First-principles data

- La2O3 (space group P-3m1), Si migration by the interstitial mechanism, hexagonal, charge 0: DFT-r2SCAN 2D migration barrier in the (0 0 1) plane 0.98 eV, activation barrier for 3D migration (upper bound) 1.48 eV
- θ-Al₂O₃, diffusion of interstitial Zr, charge state +4: DFT-HSE06 (remark: r2SCAN's barrier changed by +0.51 eV from the smaller supercell to the larger, so it may not be converged in the cell's size; In r2SCAN a form with the displaced host atom further from the guest, or the host further rearranged, lies up to 0.3 eV below the lowest compact form) migration barrier along [0 1 0] 1.96 eV
- cuprite Cu₂O, diffusion of interstitial La, charge state +3: DFT-r2SCAN (remark: The lowest form's or the saddle's largest moves, in the smaller cell and then in HSE06, add up to over 0.8 Å, so HSE06's value is less sure) barrier to long-range migration in three dimensions 0.32 eV
- hexagonal BN, diffusion of interstitial Ti, charge state +2, unpaired electrons: 2: RPA+ on HSE06's orbitals (remark: this method missed its lab check) migration energy barrier Em within the (0 0 1) plane 0.85 eV
- Ag₃PS₄ (space group Pmn2₁, orthorhombic), migration of the Ag vacancy, ion charge: 1, path: the easiest: r2SCAN on a learned potential's paths migration barrier Em 0.31 eV
- Cu₂SiS₃ (space group Cmc2₁, orthorhombic), diffusion of interstitial Cu, ion charge: 1, path: the easiest: r2SCAN on a learned potential's paths migration barrier Em 0.11 eV
- GaSb, diffusion of interstitial Be, charge state +2: DFT-HSE06 (remark: r2SCAN's barrier changed by +0.40 eV from the smaller supercell to the larger, so it may not be converged in the cell's size) barrier to long-range migration in three dimensions 0.35 eV
- bixbyite In₂O₃, S–vacancy pair moving on the O sublattice, charge state +2: DFT-r2SCAN (remark: this method missed its lab check) E_mig for diffusion in three dimensions 2.41 eV
- rutile GeO₂, diffusion of interstitial Cu, charge state +1: CCSD(T) embedded in RPA+ (remark: this method missed its lab check) migration barrier along [0 0 1] 0.09 eV
- 4H-SiC, diffusion of interstitial F, charge state -1: DFT-r2SCAN 2D migration barrier in the (0 0 1) plane 2.44 eV, activation barrier for 3D migration (upper bound) 3.90 eV
- AlN, Au migration by the interstitial mechanism, wurtzite, charge -1: CCSD(T) embedded in RPA+ (remark: this method missed its lab check) migration energy barrier Em within the (0 0 1) plane 0.54 eV
- CdTe, H migration by the interstitial mechanism, zinc-blende, charge -1: RPA+ on HSE06's orbitals (remark: this method missed its lab check) E_mig for diffusion in three dimensions 0.78 eV
- wurtzite MgSe, diffusion of interstitial Mg, ion charge: 2, path: the easiest: r2SCAN+rVV10 on a learned potential's paths migration barrier Em 0.79 eV
- Na14Mn2O9 (space group P-3), Na migration by the interstitial mechanism, charge: 1, path: the easiest: HSE06 on a learned potential's paths migration barrier Em 0.66 eV
- InP, diffusion of interstitial Ga, charge state +1: DFT-HSE06 E_mig for diffusion in three dimensions 1.14 eV
- zinc-blende BAs, Hf–vacancy pair moving on the B sublattice, charge state -2: DFT-HSE06 (remark: In r2SCAN the search met a form with two or more host atoms on other elements' sites, 1.5 eV under the path's top; In r2SCAN, at the lowest form, the triplet lies only +0.37 eV from the closed shell before it relaxes, and it has a path only in the smaller cell) barrier to long-range migration in three dimensions 3.19 eV
- ordered zinc-blende GaInAs₂, diffusion of interstitial Cu, charge state +1: RPA+ on r2SCAN's orbitals (remark: The lowest form's or the saddle's largest moves, in the smaller cell and then in HSE06, add up to over 0.8 Å, so HSE06's value is less sure) migration energy barrier Em within the (0 0 1) plane 0.32 eV
- ordered zinc-blende SiGe, diffusion of interstitial Zn, charge state 0: DFT-r2SCAN E_mig for diffusion in three dimensions 1.04 eV
- VLiSi₂O₆ pyroxene, migration of the Li vacancy, ion charge: 1, path: the easiest: HSE06 on a learned potential's paths migration barrier Em 1.65 eV
- V (space group Im-3m), V migration by the interstitial mechanism, path: the easiest: r2SCAN on a learned potential's paths migration barrier Em 0.00 eV
- AlAs, diffusion of interstitial Ti, charge state +1, unpaired electrons: 3: DFT-HSE06 barrier to long-range migration in three dimensions 1.98 eV
- GaP, diffusion of interstitial Ge, charge state 0: DFT-r2SCAN barrier to long-range migration in three dimensions 0.90 eV
- rutile TiO₂, diffusion of interstitial Cl, charge state -1: RPA+ on HSE06's orbitals (remark: r2SCAN's barrier changed by +0.42 eV from the smaller supercell to the larger, so it may not be converged in the cell's size; In r2SCAN another form that isn't compact lies up to 0.5 eV below the one that the barrier counts from; r2SCAN's value in the smaller cell, where this and the later corrections are taken, differs from the larger cell's by 0.29 eV; this method missed its lab check) E_mig for diffusion in three dimensions 1.47 eV
- zinc-blende ZnS, diffusion of interstitial As, charge state -1: RPA+ on HSE06's orbitals (remark: this method missed its lab check) E_mig for diffusion in three dimensions 0.49 eV
- CuAu-type GaInP₂, migration of the In vacancy, ion charge: 3, path: the easiest: r2SCAN on a learned potential's paths migration barrier Em 1.64 eV
- BaTe2 (space group I4/mcm), Ba migration by the interstitial mechanism, charge: 2, path: the easiest: HSE06 on a learned potential's paths migration barrier Em 0.14 eV
- garnet Al₅Y₃O₁₂, diffusion of interstitial Fe, charge state +3, unpaired electrons: 5: RPA+ on HSE06's orbitals (remark: this method missed its lab check) E_mig for diffusion in three dimensions 0.95 eV
- Pt, diffusion of interstitial C: DFT-r2SCAN barrier to long-range migration in three dimensions 1.17 eV
- GaAs, P–vacancy pair moving on the As sublattice, charge state -1: DFT-HSE06 (remark: this method missed its lab check) E_mig for diffusion in three dimensions 2.39 eV
- ZnSe, diffusion of interstitial Ru, charge state +2: DFT-HSE06 (remark: The program warned of excitonic_instability at the lowest form or on the highest hop, so an electronic state may not be the lowest; At the highest saddle the closed shell isn't the lowest electronic state; If the spin changes on the way, to 2 unpaired electrons, the barrier in r2SCAN in the smaller cell could be as low as 1.50 eV; If the spin changes on the way, to 4 unpaired electrons, the barrier in r2SCAN could be as low as 1.34 eV; this method missed its lab check) E_mig for diffusion in three dimensions 2.46 eV
- bulk 2H-WSe₂, diffusion of interstitial N, charge state -1: DFT-r2SCAN 2D migration barrier in the (0 0 1) plane 2.58 eV, activation barrier for 3D migration (upper bound) 3.97 eV
- BeO (space group P63mc), Ga migration by the interstitial mechanism, wurtzite, charge +1: DFT-r2SCAN 2D migration barrier in the (0 0 1) plane 1.48 eV, activation barrier for 3D migration (upper bound) 2.19 eV